Calculated properties

rev-vdW-DF2//r²SCAN+rVV10 run on bare Mo(110) slab, reaction Mo(CO)6 → Mo(CO)5* + CO* at a full inhibitor layer of butanoic acid (bound by nPrCOOH → C4H7O* + O* + ½ H2; 3.9 per nm²), in-plane cell area 1.54 nm² (remark: not checked against measurements; an unconfirmed saddle; the inhibitors move aside, over an unknown barrier) finished: transition-state level, with the zero of energy at the separated reactants = 1.72 eV, energy barrier with respect to the adsorbed state = 2.10 eV, transition-state destabilization by the inhibitor (positive if raised), inhibited minus uninhibited surface at their respective best sites = 6.35 eV
HSE06-D3(BJ)//r²SCAN+rVV10 run on Cu₂O(100) with 5.6 bridging OH/nm² (model of native copper oxide), reaction MoF6 → MoF5* + F*, in-plane cell area 1.43 nm² (remark: r2SCAN+rVV10 missed its lab check on barriers; a spin crossing wasn't calculated; its electronic state is in doubt) finished: transition-state level, with the zero of energy at the separated reactants = -0.50 eV